Zr4NbC4, film with its surfaces parallel to the (001) planes, around 9 Å in thickness, indices relative to the ordered structure's axes / DFT (PBEsol) / work function Φ 3.59 eV
AuCu8 [I4/mmm], (101) surface, 9.9 Å film / r2SCAN+SOC / work function Φ 4.47 eV
tetragonal Ti4WCo3 (110) surface [P4/mmm, #123], film thickness 6.4 Å / BEEF-vdW / work function Φ 4.46 eV
Ag3Zn3In [P63/m], (0001) surface, 11.6 Å film / r2SCAN meta-GGA / work function Φ 4.51 eV
rhombohedral TaVMoC2 (11-20) surface [R3m, #160], film thickness 9.1 Å / HISS+SOC / work function Φ 3.76 eV
Sr3Al2Sn2 [Immm], (100) surface, 4.5 Å film / rev-vdW-DF2 / work function Φ 2.94 eV
trigonal Ni3Cu2Al (0001) surface [P-3m1, #164], film thickness 18.5 Å / HSE06 hybrid DFT / work function Φ 4.84 eV
rhombohedral Ti3W3Al2 (10-10) surface [R32, #155], film thickness 8.2 Å / HSEsol / work function Φ 4.08 eV
monoclinic La2C2O (010) surface [C2/c, #15], film thickness 4.3 Å / r2SCAN meta-GGA / work function Φ 1.68 eV
LaRuSn3 [I4mm], (100) surface, 9.5 Å film / DFT (PBEsol) / work function Φ 4.19 eV
InSb2Te4, neutral indium-site vacancy (VIn) in a sheet, supercell of 28 atoms / WC / work function Φ 4.47 eV
cubic RuCoGaGe (110) surface [F-43m, #216], film thickness 10.4 Å / HSEsol / work function Φ 4.97 eV
tetragonal Pd4P (110) surface [I41/a, #88], film thickness 7.2 Å / v2-sregTM / work function Φ 4.79 eV
monoclinic Sc6SiS5 (010) surface [C2/m, #12], film thickness 5.5 Å / EV93 / work function Φ 2.41 eV
VIr2 [I41/amd], (001) surface, 17.3 Å film / r2SCAN+D3(BJ)-ATM / work function Φ 5.10 eV
Ta3Te4 [P63/m], (0001) surface, 3.6 Å film / r2SCAN meta-GGA / work function Φ 4.16 eV